crystal  symmetry  system  functional  remark  result
(101)-oriented PbGaO4B surface  Pnma, No. 62  O termination above B, Pb, 2 O, Pb and O, from the bulk band edges  r2SCAN  -  electron affinity 3.29 eV
A-type Y2O3  P-3m1  Mg on Y's site  DD-RSH-CAM  -  transition level above valence band (+1/0) 1.44 eV; transition level below conduction band (+1/0) 5.57 eV; transition level above valence band (0/-1) 1.77 eV; transition level below conduction band (0/-1) 5.25 eV
Ba2Sn0.111Zr0.889O4  I4/mmm, No. 139  random mixed crystal  r2SCAN  -  volume 16.9 Å³/atom
(101)-oriented Ni2La3As2N3 surface  I4/mmm, No. 139  La termination above N and La and, on the other side, Ni termination above As  r2SCAN  -  mean surface energy 1.25 J/m²; mean tensile surface stress averaged over directions -0.1 N/m
(0001)-oriented C40 CrSi2 surface  -  CrSi2 termination above CrSi2, from the bulk band edges  HSE06  -  electron affinity 2.78 eV
In4.5Ga2.5Te10  R32, No. 155  random mixed crystal  HSE06  -  calculated band gap with spin-orbit coupling 1.67 eV; calculated least direct gap 1.77 eV; calculated gap bowing 0.00 eV
ordered InSb0.75As0.25  P-43m, No. 215  neutral As vacancy defect, As-rich regime  r2SCAN+rVV10  -  unrelaxed formation energy 3.28 eV
alpha-quartz SiO2  P3_221, No. 154  H at an interstitial site next to an O vacancy defect  PBE0  v_O–H_i(+3) is lower with its parts further apart; v_O–H_i(+3) may not be converged  transition level above valence band (+3/+1) 1.60 eV